First-principles data

Compound  Space group  System  Method  non-dissociative H$_2$S adsorption energy with the r2SCAN functional [eV]
Pd$_4$VMo$_7$N$_6$  No. 187  (0001) surface plane  r²SCAN  -0.54
NiPb  No. 129  (001) surface plane  r²SCAN  -0.11